Within r²SCAN+D4, Cs1 Se3 V3 (P2₁/m, no. 11) (remark: the magnetic order is undecided) is found to have a net magnetic moment μ of 0.33 μ_B/atom.